First-principles data

* Ti2VC (space group #194): DFT (PBEsol) (remark: doubtful: the cell's symmetry or starting geometry may have kept it from a lower structure) density of states within about 0.4 eV of the Fermi level 1.002 states/eV per atom
* Fe4NiGa2 (space group #166): BLYP density of states within about 0.4 eV of the Fermi level 0.584 states/eV per atom, spin polarisation near the Fermi level -10.74 %, largest spin moment on one atom 2.345 μB